Computed values

[DFT-PBEsol] Nb5Te4 in No. 87: density of states within about 0.2 eV of the Fermi level = 0.585 states/eV per atom
[DFT (LDA)] CrB-type NbB in Cmcm: density of states within about 0.2 eV of the Fermi level = 0.246 states/eV per atom, mean Fermi velocity = 5.843 10⁵ m/s